Computed values

| Compound | System | Method | Remark | Ti 2p3/2 core-level binding energy relative to E_F (calibrated against one experimental peak) [eV] |
|---|---|---|---|---|
| TiN(111) slab capped by a complete layer of NH in place of the next N plane | surface Ti atom (bonded to 3 N, and to 2 Cl of the adsorbate; 1.0 Å above the adsorbate-free surface's top heavy atom) beside reacted Cl2 (split into 2 × Cl (on Ti)), adsorbed at an areal density of 1.08/nm² | RPBE ΔSCF on r2SCAN+rVV10 geometries | its lab check passed, but had no case like this; an idealized termination; its calibration, in a metal, may not carry over; other products may be lower | 455.73 |